Si0.5Ge0.5(100)-(2×1):H surface with one H bonded to each dimer atom, one impact of a neutral 25 eV Ar atom, incident at 0° to the surface normal, trajectory 0.67 Å from H (height 1.4 Å above the top) and 1.18 Å from a top-level Ge, 0 K slab by r2SCAN molecular dynamics (remark: not checked against measurements; a longer run might end differently; one trajectory, not a mean) -> relaxed depth of the Ar that stays (below the host's highest atom, negative above it) 2.5 Å, distance from the Ar that stays to the nearest Si atom (after relaxing) 2.53 Å, number of the slab's bonds left broken (between the atoms that remain, after relaxing) 0.00
amorphous SiO2 surface with a free OH density of 1.4 nm⁻², one impact of a neutral 35 eV Ar atom, 0 K slab, normal-incidence trajectory whose line lies 0.34 Å from O 0.6 Å under the top and 1.46 Å from Si 1.2 Å under the top by r2SCAN molecular dynamics (remark: not checked against measurements; one trajectory, not a mean; a learned potential made the glass) -> relaxed depth of the Ar that stays (below the host's highest atom, negative above it) 1.0 Å, distance from the Ar that stays to the nearest H atom (after relaxing) 2.57 Å, number of the slab's bonds left broken (between the atoms that remain, after relaxing) 1, number of new bonds in the slab (between the atoms that remain, after relaxing) 3